Calculated properties

Ga2OZr6 [#225]; r2SCAN; volumetric mass density 6.85 g/cm^3; decomposition energy ΔE_d (compound minus competing phases) 138 meV atom⁻¹; atomization energy per atom 5.62 eV/atom
NiSi3P4 [I-42m]; r2SCAN; volumetric mass density 3.20 g/cm^3; decomposition energy ΔE_d (compound minus competing phases) -13 meV atom⁻¹; atomization energy per atom 4.32 eV/atom
Ca2Cu3Rh [#166]; r2SCAN; volumetric mass density 6.15 g/cm^3; decomposition energy ΔE_d (compound minus competing phases) -23 meV atom⁻¹; atomization energy per atom 3.81 eV/atom; density of states at the Fermi level 0.32 per eV per atom
Ba2GeO4 [#33]; r2SCAN; volumetric mass density 5.72 g/cm^3; decomposition energy ΔE_d (compound minus competing phases) -63 meV atom⁻¹; atomization energy per atom 5.48 eV/atom [experiment: Ba2GeO4 (orthorhombic, Pnma): density 5.71 g/cm³]
AlLa3MgO8Sr [#38]; r2SCAN; volumetric mass density 6.17 g/cm^3; decomposition energy ΔE_d (compound minus competing phases) 5 meV atom⁻¹; atomization energy per atom 6.43 eV/atom
Sb4Sn3 [#166]; r²SCAN+rVV10; volumetric mass density 6.87 g/cm^3; decomposition energy ΔE_d (compound minus competing phases) 16 meV atom⁻¹; atomization energy per atom 3.08 eV/atom; density of states at the Fermi level 0.35 per eV per atom
Cu2HgS3 [#44]; r2SCAN; volumetric mass density 5.94 g/cm^3; decomposition energy ΔE_d (compound minus competing phases) 45 meV atom⁻¹; density of states at the Fermi level 0.60 per eV per atom
K2NiF4-type Ca2O4Si; r2SCAN; volumetric mass density 3.86 g/cm^3; decomposition energy ΔE_d (compound minus competing phases) 153 meV atom⁻¹; atomization energy per atom 6.06 eV/atom [experiment: Ca2O4Si (phase not stated): density 2.97 g/cm³ (293 K, approximate)]
CaCs2H4 [#139]; r²SCAN+rVV10; volumetric mass density 3.23 g/cm^3; decomposition energy ΔE_d (compound minus competing phases) -3 meV atom⁻¹; atomization energy per atom 2.35 eV/atom
Mg2RhSi2 [#12]; r2SCAN; volumetric mass density 4.14 g/cm^3; decomposition energy ΔE_d (compound minus competing phases) 11 meV atom⁻¹; atomization energy per atom 4.14 eV/atom; density of states at the Fermi level 0.26 per eV per atom
BaAl2GeS6 [P1]; r2SCAN; volumetric mass density 3.22 g/cm^3; decomposition energy ΔE_d (compound minus competing phases) 6 meV atom⁻¹; atomization energy per atom 4.41 eV/atom
Sc4N [C2/c]; r²SCAN+rVV10; volumetric mass density 3.27 g/cm^3; decomposition energy ΔE_d (compound minus competing phases) 103 meV atom⁻¹; atomization energy per atom 5.14 eV/atom; density of states at the Fermi level 0.84 per eV per atom
ordered Mg0.0625Zn0.9375VO3 [#1]; r²SCAN+U; volumetric mass density 4.98 g/cm^3; decomposition energy ΔE_d (compound minus competing phases) 29 meV atom⁻¹
BeCdGe2P4 [#82]; r²SCAN+rVV10; volumetric mass density 4.11 g/cm^3; decomposition energy ΔE_d (compound minus competing phases) 42 meV atom⁻¹; atomization energy per atom 3.65 eV/atom
V15W [#221], no spin; r2SCAN; volumetric mass density 7.32 g/cm^3; atomization energy per atom 4.89 eV/atom; density of states at the Fermi level 1.594 per eV per atom
AlN3Sc4 [#194]; r²SCAN+rVV10; volumetric mass density 3.78 g/cm^3; decomposition energy ΔE_d (compound minus competing phases) 39 meV atom⁻¹; atomization energy per atom 6.16 eV/atom; density of states at the Fermi level 0.25 per eV per atom